scalar-relativistic r2SCAN predicts that an isolated system of one neutral scandium atom and one neutral manganese atom (lowest electronic state found, interaction energy divided by the bare nuclear Coulomb repulsion) (remark: not checked against measurements) has an interatomic screening function at 0.5 Å separation of 0.0659, an interatomic screening function at 0.6 Å separation of 0.0420, an interatomic screening function at 0.7 Å separation of 0.0262, an interatomic screening function at 0.8 Å separation of 0.0168, an interatomic screening function at 0.9 Å separation of 0.0110 and an interatomic screening function at 1 Å separation of 0.00729. LC-ωPBE-D3(BJ)/SMD//B3LYP-D4 predicts that the Si-N bond-breaking reaction in wet etching of silicon nitride by aqueous F⁻ (cluster model Si(NHSiH₃)F₂-NHSiH₃) (3 added explicit waters, c(etchant) = 1 mol/L, along the associative path) (remark: this method missed its lab check; the change with temperature is unreliable; ωB97M-V's Si-N barriers are far below those from measured etch rates) has a log10 of the pseudo-first-order Eyring rate constant per bond in s⁻¹ at 80 °C and 1 mol/L etchant of 2.2. optB88-vdW//r2SCAN+rVV10 gives triethylaluminium adsorbed on SiOCH model surface of methylated a-SiO₂ (2.8 Si-CH₃/nm², 1.4 OH/nm²) (surface cell area 1.45 nm²) (remark: not checked against measurements; one patch of a glass that a learned potential made; the slab may have a lower form) an energy of molecular adsorption, with negative values meaning bound of -1.21 eV. ωB97X-D3(BJ) predicts that gaseous MoMeF⁻ (sextet, anion of: fluoro(methyl)molybdenum) (remark: a ground state's spin is unsure) has a net Hirshfeld charge on the Mo atom of 0.01 e, a Hirshfeld fragment charge of the CH3 ligand of -0.51 e, a net Hirshfeld charge on the F atom of -0.50 e, a Hirshfeld Nα − Nβ for the Mo atom of 4.72, a methyl Hirshfeld spin population of 0.17 and a Hirshfeld Nα − Nβ for the F atom of 0.10.